Simulation summary

formula; space group; case; theory; remark; Eb,n (classical, CC diagram, q = 0 before capture) [eV]; Marcus barrier for electron capture in charge state 0 [eV]
monoclinic hafnium oxide; P21/c, monoclinic; tin–lithium complex (Sn_Hf–Li_i), N↑ − N↓ equivalent to 1 μB at q = 0 and 0 μB at q = -1, higher-lying local minimum at q = 0; HISS; "one charge is never the lowest (negative U); such barriers missed their lab check, and real ones can be far lower"; 0.09; 0.07